Zr at the Σ5 (210)[001] symmetric tilt grain boundary in fcc Cu, substituting for Cu 1.1 Å from the boundary plane, one solute atom per 0.86 nm² by r²SCAN (remark: this method missed its lab check) -> solute segregation energy, referenced to a substitutional site in bulk Cu (negative values favour segregation) -0.27 eV